Simulation summary

ordered In0.875Al0.125P0.5As0.5 (Cm), Se-for-P substitution (Se_P) (site 2 of 4), 1 in 12; LDA (remark: doubtful: it includes the strain energy of another functional's geometry); substitution energy: -0.04 eV
orthorhombic perovskite CrCaO3, (001) slab, 7.8 Å film; r2SCAN (remark: not the ground state); electron work function: 5.21 eV
Mg4AsSe2I (I-4); PBEsol; E_f: -0.95 eV atom⁻¹
Co2B2O5 (P-1); HSE06; cell length a: 3.186 Å; cell parameter along the b axis: 6.163 Å; length of lattice vector c: 9.251 Å
Cs2Se (Fdd2), (010) slab, 19.2 Å film; HISS (remark: doubtful: it includes the strain energy of another functional's geometry); surface energy γ: 0.06 J m-2
CuPt2Y (P4/mmm), neutral Cu antisite on the Y site (Cu_Y), 32-atom cell; PBEsol; DOS within ~0.4 eV of EF: 0.218 states/eV per atom
Ga8Te3SeS4 (P1), neutral Se interstitial, 32-atom cell, from the pure elements; PET-MAD-S 1.6+D3(BJ) (machine-learned potential); energy of formation: 1.58 eV
Pt6Cu5Sb, (001) film, about 12 Å thick (on the ordered crystal's own axes), with Ag for the outermost Cu; PBEsol; DOS within ~0.2 eV of EF: 0.458 states/eV per atom
Ir3W, (100) surface slab, about 9 Å thick ({0001} on the underlying hexagonal axes); HSE06; electron work function: 5.46 eV
NaLuPo2 (R-3m); PBEsol+D3 (remark: doubtful: it includes the strain energy of another functional's geometry); E_f: -1.00 eV atom⁻¹
VGe (P2_13), (001) slab, 4.8 Å film; WC; theoretical energy band gap: 0.00 eV
GaPdRhTi (I-4m2), Sn-for-Ga substitution (Sn_Ga), 1 in 8; PBEsol; DOS within ~0.4 eV of EF: 0.599 states/eV per atom
CuPt3La4 (Pmm2), neutral Pt-site vacancy (V_Pt) (site 1 of 3), 32-atom cell; r2SCAN; DOS within ~0.4 eV of EF: 0.802 states/eV per atom
AlAuTi, (11-20) surface slab, about 11 Å thick, with Sn for the outermost Al; r2SCAN (remark: doubtful); DOS within ~0.2 eV of EF: 0.630 states/eV per atom; spin polarisation near the Fermi level: -2.17 %; largest local spin magnetic moment μ_spin: 0.782 Bohr magnetons
Ni4Zr3Sb2As2 (Fmm2), neutral As-site vacancy (V_As), 33-atom cell, from the pure elements; r2SCAN; energy of formation: 5.16 eV
ordered Ga0.5Al0.5P0.5As0.5 (Pmm2), Te-for-As substitution (Te_As), 25% Te; HSE06; theoretical widest DOS gap near the Fermi level EF: 1.232 eV; theoretical energy gap between occupied and unoccupied states: 0.000 eV